DFT results

[r2SCAN+SOC] Ca2(SO4)2·H2O [P3_1, trigonal]: magnitude of the valence-band spin splitting = 0.00 meV, spin splitting ΔCB = 0.00 meV
[r2SCAN+SOC] Tl2AgICl6 [C2/m]: magnitude of the valence-band spin splitting = 0.00 meV, valence-band spin-splitting coefficient α = 0.00 eV Å, spin splitting ΔCB = 0.00 meV, k-linear conduction-band spin-splitting coefficient = 0.00 eV Å
[r2SCAN+SOC] Na10CaSn12 [I-43m, cubic]: magnitude of the valence-band spin splitting = 5 meV, valence-band spin-splitting coefficient α = 0.17 eV Å, spin splitting ΔCB = 0.00 meV
[r2SCAN+SOC] Tl4PbSe3 [P4/ncc, tetragonal]: magnitude of the valence-band spin splitting = 0.00 meV, valence-band spin-splitting coefficient α = 0.00 eV Å, spin splitting ΔCB = 0.00 meV, k-linear conduction-band spin-splitting coefficient = 0.00 eV Å
[r2SCAN+SOC] Cu6GeWSe8 [P63mc]: magnitude of the valence-band spin splitting = 0.00 meV, spin splitting ΔCB = 0.00 meV, k-linear conduction-band spin-splitting coefficient = 0.12 eV Å
[r2SCAN+SOC] cubic K2Sn2O3: magnitude of the valence-band spin splitting = 0.00 meV, spin splitting ΔCB = 100 meV, k-linear conduction-band spin-splitting coefficient = 0.77 eV Å
[r2SCAN+SOC] Rb3TlCr2O8 [P-3m1]: magnitude of the valence-band spin splitting = 0.00 meV, valence-band spin-splitting coefficient α = 0.00 eV Å, spin splitting ΔCB = 0.00 meV, k-linear conduction-band spin-splitting coefficient = 0.00 eV Å
[r2SCAN+SOC] NaGe [P21/c]: magnitude of the valence-band spin splitting = 0.00 meV, valence-band spin-splitting coefficient α = 0.00 eV Å, spin splitting ΔCB = 0.00 meV, k-linear conduction-band spin-splitting coefficient = 0.00 eV Å